1. trigonal NbWSe2Te2 (P3m1, #156), neutral antisite W on the Te sublattice (W_{Te}) (next to 3 W), 24-atom simulation cell: rev-vdW-DF2 average outward relaxation of the first-neighbor shell around the defect -0.210 angstrom, largest displacement of a host atom 0.216 angstrom